Computed values

CdSiSbAs (I212121) was studied in DFT-r2SCAN, where its CBM effective mass equals 0.06 mₑ.
HfPt3S8 (C2/m) was studied in rVV10 (remark: doubtful: differences from other cells or methods may come from unequal k-meshes, smearings or other settings), where its CBM effective mass equals 0.35 mₑ.
SrV2O6 (C2/m) was studied in MS0 (remark: doubtful), where its CBM effective mass equals 2.11 mₑ.
Within r²SCAN-L, PbBrI (P-62m) is found to have a CBM effective mass of 0.31 mₑ.
Ba8CaSe3Te6 (P31m) was studied in r²SCAN+D4, where its CBM effective mass equals 0.40 mₑ.
PtOF2 (Pca2_1) was studied in DFT-r2SCAN, where its CBM effective mass equals 1.92 mₑ.
Within DFT-PBEsol, InGa5Al4P6Sb4 (C2) (remark: doubtful) is found to have a CBM effective mass of 0.11 mₑ.
Within HISS, a 2D form of Sn2HfF8 (C2/m) (1 layer) is found to have a CBM effective mass of 0.89 mₑ.
Within HISS, Ra2SrPo3 (P-3m1) is found to have a CBM effective mass of 0.35 mₑ.
FePSe (P2_1/c) was studied in DFT-PBEsol (remark: doubtful: the gap is so narrow that the bands may be inverted), where its CBM effective mass equals 1.95 mₑ.
Within DFT-r2SCAN, MgSnGeO3 (Cm) is found to have a CBM effective mass of 0.58 mₑ.
Within DFT-r2SCAN, BaSnS3 (C2/m) (remark: doubtful) is found to have a CBM effective mass of 0.40 mₑ.
Within DFT-r2SCAN, SrS2O (Aea2) is found to have a CBM effective mass of 0.93 mₑ.
Within r²SCAN+D3(BJ), a sheet of ZrTeS4 (C2/m) (5 layers) (remark: doubtful) is found to have a CBM effective mass of 0.23 mₑ.
Within SOGGA, Li3PTe2Se2 (Pc) is found to have a CBM effective mass of 0.58 mₑ.
Sn4SSe7 (Cm) was studied in DFT-PBEsol (remark: doubtful), where its CBM effective mass equals 0.32 mₑ.
InGaSSe (P3m1) was studied in r²SCAN+D3(BJ)-ATM, where its CBM effective mass equals 0.18 mₑ.
Na3LiMn2Br4Cl4 (Pm) was studied in HLE16 (remark: doubtful), where its CBM effective mass equals 4.83 mₑ.
Rb2K2CdP2 (R-3m) was studied in r²SCAN+D3(BJ), where its CBM effective mass equals 0.28 mₑ.
BiAlTe3 (P2_1/m) was studied in HISS+SOC (remark: doubtful: the gap is so narrow that the bands may be inverted), where its CBM effective mass equals 0.26 mₑ.
Within r²SCAN+D3(BJ), a sheet of La2GeI2 (R-3m) (3 layers) is found to have a CBM effective mass of 0.31 mₑ.
CaMgP2Te5Se (P1) was studied in r²SCAN+D3(BJ) (remark: doubtful), where its CBM effective mass equals 0.59 mₑ.
CdZn4O5 (I-4) was studied in DFT-PBEsol (remark: doubtful: the gap is so narrow that the bands may be inverted), where its CBM effective mass equals 0.06 mₑ.
CsK5S6 (Amm2) was studied in DFT-PBEsol, where its CBM effective mass equals 0.50 mₑ.
Cs2SrSn2S4 (C2/m) was studied in HISS+SOC, where its CBM effective mass equals 0.44 mₑ.
Al2InGaTeSeS2 (Pm) was studied in AM05 (remark: doubtful), where its CBM effective mass equals 0.73 mₑ.
Ga2Al2SbP3 (Pm) was studied in DFT-PBEsol, where its CBM effective mass equals 0.15 mₑ.
Within r²SCAN+rVV10, K2VCl3F (Immm) (remark: not the ground state; doubtful) is found to have a CBM effective mass of 0.99 mₑ.
Within r²SCAN-L, Rb2PdO2 (Cmc2_1) is found to have a CBM effective mass of 2.49 mₑ.
Within DFT-PBEsol, K3RbAl4As4O2 (P1) (remark: doubtful) is found to have a CBM effective mass of 0.21 mₑ.
MgZn2HgSTe3 (Amm2) was studied in DFT-r2SCAN, where its CBM effective mass equals 0.08 mₑ.
Within DFT-r2SCAN, RbLiGeF6 (P312) is found to have a CBM effective mass of 0.66 mₑ.